DFT results

[GGA-PBEsol] GeSnC (space group P3m1): density of states within about 0.2 eV of the Fermi level = 0.438 states/eV per atom
[GGA-PBE] TiSnS₃Se (space group P3m1) (remark: doubtful: the smearing may have much effect on the result): magnetic moment = 0.00 μB/atom
[rev-vdW-DF2] WMo3Te8 (space group Imm2), -3.6% biaxial strain in the (001) plane, other dimensions held: hole mass (harmonic mean over directions) = 0.567 m_e, energy relative to the unstrained cell = 24.98 meV/atom, mean in-plane stress, positive in tension = -4.853 GPa
[GGA-PBEsol] α-Ga₂O₃, uniaxial [0001] strain of -2%: theoretical smallest direct gap = 2.942 eV [measured: unstrained Ga2O3 (α (corundum), R-3c): smallest direct gap = 5.3 eV]